the ReCl5 + Al(CH3)3 → Re(CH3)Cl4 + Al(CH3)2Cl ligand-exchange transition state in the gas phase (triplet channel, reaction step 2 of 2) was studied in ωB97X-D3(BJ), where its Al-Cl distance (bond that the reaction forms) equals 2.14 Å and its Al-Cl Mayer bond order (bond that the reaction forms) equals 1.05. the protolysis of Al(CH3CH(CH3)O)(CH3)Cl by HCl in the gas phase, giving Al(CH3CH(CH3)O)Cl2 and CH4 was studied in ωB97X-D3(BJ), where its Al-Cl distance (new bond in the first product) equals 2.07 Å, its Al-Cl Mayer bond order (new bond in the first product) equals 1.24, its Hirshfeld charge on the Al in the first product equals 0.59 e, its H-C distance (new bond in the second product) equals 1.10 Å and its H-C Mayer bond order (new bond in the second product) equals 1.00.